Simulation summary

the gas-phase dissociative ionization e⁻ + CCl3O → COCl2⁺ + Cl + 2 e⁻, parent molecule: trichloromethoxy radical | ωB97M-V//ωB97X-D3(BJ) (remark: not checked against measurements) | thermochemical reaction threshold ΔE(0 K): 10.76 eV
the gas-phase ion-pair formation e⁻ + MoH2Cl3 → MoHCl3⁺ + H⁻ + e⁻ | ωB97M-V//ωB97X-D3(BJ) (remark: not checked against measurements) | thermochemical reaction threshold ΔE(0 K): 10.13 eV
the gas-phase dissociative electron attachment e⁻ + CBr3I → CBr2I + Br⁻ | PBE0-D3(BJ)//ωB97X-D3(BJ) (remark: not checked against measurements) | thermochemical reaction threshold ΔE(0 K): -1.12 eV
gas-phase dissociative ionization e⁻ + Ga(NEt2) → Ga + NEt2⁺ (rearranged) + 2 e⁻ | CCSD(T)//ωB97X-D3(BJ) (remark: not checked against measurements) | thermochemical reaction threshold ΔE(0 K): 8.29 eV
formation of the ZrH2⁺/F⁻ ion pair in electron collisions with free ZrH2F molecules | PBE0-D3(BJ)//ωB97X-D3(BJ) (remark: not checked against measurements) | thermochemical reaction threshold ΔE(0 K): 10.55 eV
gas-phase dissociative electron attachment e⁻ + Ru(allyl)2 → Ru(allyl) + allyl⁻ | CCSD(T)//ωB97X-D3(BJ) (remark: not checked against measurements; a ground state's spin is unsure) | thermochemical reaction threshold ΔE(0 K): 2.90 eV
dissociative ionization of gaseous SnCl3(O2CH) by electron impact to give SnCl3, rearranged O2CH⁺ and 2 outgoing electrons | r²SCAN-D4//ωB97X-D3(BJ) (remark: not checked against measurements) | thermochemical reaction threshold ΔE(0 K): 11.08 eV
the gas-phase ion-pair formation e⁻ + PtBr2(CO) → PtBr2⁻ + CO⁺ + e⁻ | r²SCAN-D4//ωB97X-D3(BJ) (remark: not checked against measurements) | thermochemical reaction threshold ΔE(0 K): 12.41 eV
the gas-phase dissociative ionization e⁻ + InCl(OH) → In(OH) + Cl⁺ + 2 e⁻ | B2GP-PLYP-D3(BJ)//ωB97X-D3(BJ) (remark: not checked against measurements) | thermochemical reaction threshold ΔE(0 K): 14.79 eV
gas-phase dissociative ionization e⁻ + CF3CF=CHF → CF3CCHF⁺ (rearranged) + F + 2 e⁻, parent molecule: (Z)-1,2,3,3,3-pentafluoropropene | B2GP-PLYP-D3(BJ)//ωB97X-D3(BJ) (remark: this method's mean absolute error is over its lab check's limit) | thermochemical reaction threshold ΔE(0 K): 12.86 eV
gas-phase dissociative ionization e⁻ + PH2(NMe2) → PH(NMe2) + H⁺ + 2 e⁻ | CCSD(T)//ωB97X-D3(BJ) (remark: not checked against measurements) | thermochemical reaction threshold ΔE(0 K): 16.74 eV
electron-induced dipolar dissociation of gaseous CH2(SiH3)2 into H⁻ and rearranged SiH3CH2SiH2⁺, parent molecule: 1,3-disilapropane | PBE0-D3(BJ)//ωB97X-D3(BJ) (remark: not checked against measurements) | thermochemical reaction threshold ΔE(0 K): 9.74 eV
the gas-phase dissociative electron attachment e⁻ + [CuH]2 → CuH⁻ + CuH | CCSD(T)//ωB97X-D3(BJ) (remark: not checked against measurements) | thermochemical reaction threshold ΔE(0 K): 0.98 eV
formation of the WF2Cl3⁺/F⁻ ion pair in electron collisions with free WF3Cl3 molecules | B2GP-PLYP-D3(BJ)//ωB97X-D3(BJ) (remark: not checked against measurements) | thermochemical reaction threshold ΔE(0 K): 9.31 eV
gas-phase EI fragmentation pathway Co(CO)(NO)(OH2) + e⁻ → [Co(NO)(OH2)]⁺ + CO + 2e⁻ | ωB97M-V//ωB97X-D3(BJ) (remark: not checked against measurements; spin-contaminated; a ground state's spin is unsure) | thermochemical reaction threshold ΔE(0 K): 7.45 eV
gas-phase dissociative ionization e⁻ + BMe2(NEt2) → BMe(NEt2)⁺ + CH3 + 2 e⁻ | PBE0-D3(BJ)//ωB97X-D3(BJ) (remark: not checked against measurements) | thermochemical reaction threshold ΔE(0 K): 9.68 eV